Formula	Space group	Case	Functional	Largest lasting moment of a d shell in the paramagnet [μB]	Largest instantaneous moment of a d shell [μB]	Mass enhancement of the quasiparticles
monoclinic chromium monosilicide	P21/c, #14	-3% strain applied along the [100] axis	PBEsol+DMFT	0.299	1.960	1.353